Computed values

Formula; Space group; Method; Result
C26H24Cl6N2O2Pt; P-1, No. 2; r2SCAN+rVV10; "electron mass (along b) 1.3 m_e; electron mass (at 11° from a) 28 m_e"
Nb3V2B6; Cmmm, No. 65; DFT-r2SCAN; mean interband ε2 from 800 to 2500 nm 39
Mn2Ni4GaAl; P4/mmm, No. 123; DFT-r2SCAN; "site moments (Ni) 0.63 μB; site moments (Ga) -0.03 μB; site moments (Al) -0.05 μB"
VFe3Ni12; P4/mmm, No. 123; DFT-r2SCAN; "electrons per atom (filled shells, V 3d) 4.0; band centre from the Fermi level (filled shells, V 3d) -2.84 eV; electrons per atom (filled shells, Fe 3d) 6.5; band centre from the Fermi level (filled shells, Fe 3d) -3.88 eV; electrons per atom (filled shells, Ni 3d) 8.8; band centre from the Fermi level (filled shells, Ni 3d) -2.47 eV"
ScNiAl; Pnma, No. 62; DFT-r2SCAN; energy of formation -0.65 eV per atom
Cs2RbCoH6; Fm-3m, No. 225; DFT-HSE06; "calculated least direct gap 4.27 eV; calculated band gap with spin-orbit coupling 4.18 eV"
CaU3P4; Cmmm, No. 65; DFT-r2SCAN; "reflectance (450 nm) 35 %; reflectance (550 nm) 33 %; reflectance (633 nm) 32 %; reflectance (650 nm) 33 %"
Ca2RhIr3Si4; P-4m2, No. 115; DFT-r2SCAN; resistivity times mean free path along worst axis 54.2 ×10⁻¹⁶ Ω m²
Zr2Mn3Ga; R-3m, No. 166; DFT-r2SCAN; bulk modulus 92 GPa
Ba2(OH)2ICl; P3m1, No. 156; DFT-r2SCAN; energy of formation -2.18 eV per atom
LaY2Rh; Pnma; DFT-r2SCAN; energy of formation -0.51 eV per atom
Sc6SiS4; Cmcm, No. 63; DFT-r2SCAN; "mean Bader charge (Sc) 1.48 e; mean Bader charge (Si) -2.27 e; mean Bader charge (S) -1.65 e"
RbAgMnCl5; C2/c, No. 15; DFT-HSE06; calculated band gap 1.14 eV
RbK3S2; P-4m2; r2SCAN+rVV10; "energy above hull 17 meV/atom; cohesive energy 2.88 eV/atom; density 2.14 g/cm³"
Rb2NiAuO4; Cm, No. 8; r2SCAN+U; net moment 0.00 μB per atom
TlPb2BrF4; P4/mmm; DFT-r2SCAN; "nearest neighbours (Pb–F) 2.36 Å; nearest neighbours (Tl–F) 2.83 Å; nearest neighbours (Pb–Br) 3.52 Å"
FeBe4Si; F-43m, No. 216; r2SCAN with spin–orbit coupling; "valence spin splitting 0.00 meV; conduction spin splitting 43 meV"
Y3Mg3CuAuAl; P-6; DFT-r2SCAN; "states at the Fermi level per eV per atom of its element (Y 4d) 1.01; states at the Fermi level per eV per atom of its element (Cu 3d) 0.049; states at the Fermi level per eV per atom of its element (Au 5d) 0.055; states at the Fermi level per eV per atom of its element (Al 3p) 0.53"
magnesium monosulfide; P4_2/mnm, No. 136; DFT-r2SCAN; "bulk over shear modulus 4.40; longitudinal sound speed 5.99 km/s; transverse sound speed 2.50 km/s; mean sound speed 2.83 km/s; Debye temperature 293 K; minimum lattice thermal conductivity 0.74 W/(m K)"
TlMn3S6; P-3m1; r2SCAN+rVV10; "interband ε2 (0.5 eV) 20; interband ε2 (0.75 eV) 17; interband ε2 (1 eV) 15; interband ε2 (1.25 eV) 14; interband ε2 (1.5 eV) 13; interband ε2 (2 eV) 14"
Heusler Co2MnSi; -; DFT-r2SCAN; "plasma frequency 4.86 eV; rms Fermi velocity 6.00 ×10⁵ m/s; resistivity times mean free path 12.7 ×10⁻¹⁶ Ω m²; spin polarisation of current 100 %"
Mo3NiB3; Cmcm; DFT-r2SCAN; "mean Bader charge (Mo) 0.82 e; mean Bader charge (Ni) -0.28 e; mean Bader charge (B) -0.72 e"
CsRb2Cu2Cl6; C2/m, No. 12; r2SCAN+U+rVV10; "mean Bader basin volume (Cs) 37.5 Å³; mean Bader basin volume (Rb) 27.4 Å³; mean Bader basin volume (Cu) 14.5 Å³; mean Bader basin volume (Cl) 33.5 Å³"
SrGeOS2; P2_12_12_1, No. 19; DFT-r2SCAN; "electrons per atom (filled shells, Ge 4s) 0.9; band centre from the valence band top (filled shells, Ge 4s) -8.84 eV; electrons per atom (filled shells, Ge 4p) 1.6; band centre from the valence band top (filled shells, Ge 4p) -5.31 eV; electrons per atom (filled shells, O 2p) 5.0; band centre from the valence band top (filled shells, O 2p) -3.53 eV"
Mn4Al13Si4; F-43m, No. 216; DFT-r2SCAN; "shear modulus 74.4 GPa; Young's modulus 181 GPa; Poisson ratio 0.22; density 3.64 g/cm³; hydrostatic bulk modulus 106 GPa; universal anisotropy index 0.08"
AgAuF5; C2/c, No. 15; r2SCAN+rVV10; sizes of spin moments (with spin-orbit coupling, Ag) 0.43 μB
SrCu2Sb2; P4/nmm, No. 129; DFT-r2SCAN; "colour CIELAB (L*) 69; colour CIELAB (a*) -3; colour CIELAB (b*) -10; colour CIELAB (C*) 11"
La2Pd6Ge; C2/m, No. 12; DFT-r2SCAN; resistivity times mean free path along worst axis 23.3 ×10⁻¹⁶ Ω m²
Co3Pt7; C2/m; r2SCAN with spin–orbit coupling; "magnetic anisotropy constant 2.48 MJ/m³; magnetic anisotropy energy 0.73 meV per magnetic atom; magnetic anisotropy field 8.7 T; magnetic hardness parameter 2.45; bound on the energy product 103 kJ/m³; spin magnetisation 0.72 T"
Sr2Pt3; Cmce, No. 64; DFT-r2SCAN; "wavelength (dip in reflectance) 640 nm; reflectance (dip in reflectance) 43 %"
IrSnBi; F-43m, No. 216; DFT-r2SCAN; states at Fermi level with spin-orbit coupling 0.44 per eV per atom
Nb6Mo3Fe; P2_1/m, No. 11; DFT-r2SCAN; states at the Fermi level 0.70 per eV per atom